Computed values

compound	case	theory	result
zinc blende GaN with Li on 16.7% of the cation sites and Nb on 16.7% of the cation sites	stress-free, one quasi-random Ga32Li8Nb8N48 cell	r2SCAN+rVV10	effective CN of N 3.8; mean interatomic distance from N to its bonded neighbors 1.960 Å
layered hexagonal (held flat) Al0.67Sc0.33N with Hf on 8.33% of the cation sites and C on 8.33% of the anion sites	stress-free, one quasi-random Al28Sc16Hf4C4N44 cell	r2SCAN+rVV10	effective CN of N 4.4; mean interatomic distance from N to its bonded neighbors 2.035 Å; effective CN of C 4.8; mean interatomic distance from C to its bonded neighbors 2.069 Å
layered hexagonal phase of GaN containing calcium at 8.33% and zirconium at 8.33% of the cation sites, constrained to stay flat	on a wurtzite-phase (0001) template at +2% epitaxial strain, single quasirandom Ga40Ca4Zr4N48 supercell	r2SCAN+rVV10	effective CN of N 3.2; mean interatomic distance from N to its bonded neighbors 1.932 Å
rs-GaN with 12.5 cation% Li and 25 cation% Ti	zero stress, one Ga30Ti12Li6N48 special quasirandom structure (SQS)	r2SCAN+rVV10	effective CN of N 5.7; mean interatomic distance from N to its bonded neighbors 2.095 Å
wurtzite GaN co-doped with Be (4.17% of cation sites) and Zr (4.17% of cation sites)	zero stress, one Ga44Be2Zr2N48 special quasirandom structure (SQS)	r2SCAN+rVV10	effective CN of N 4.0; mean interatomic distance from N to its bonded neighbors 1.943 Å
Zn-W codoped zincblende GaN with 12.5% and 4.17% of the cations replaced, respectively	zero stress, one Ga40Zn6W2N48 special quasirandom structure (SQS)	r2SCAN+rVV10	effective CN of N 3.9; mean interatomic distance from N to its bonded neighbors 1.948 Å
Sr-Hf codoped zincblende AlN with 4.17% and 4.17% of the cations replaced, respectively	zero stress, one Al44Sr2Hf2N48 special quasirandom structure (SQS)	r2SCAN+rVV10	effective CN of N 3.8; mean interatomic distance from N to its bonded neighbors 1.905 Å
layered hexagonal (held flat) GaN with Mg on 8.33% of the cation sites and Sn on 8.33% of the cation sites	stress-free, one quasi-random Ga40Mg4Sn4N48 cell	r2SCAN+rVV10	effective CN of N 3.7; mean interatomic distance from N to its bonded neighbors 1.968 Å
rs-AlN with 4.17 cation% In and 4.17 cation% La	zero stress, one Al44In2La2N48 special quasirandom structure (SQS)	r2SCAN+rVV10	effective CN of N 5.5; mean interatomic distance from N to its bonded neighbors 2.045 Å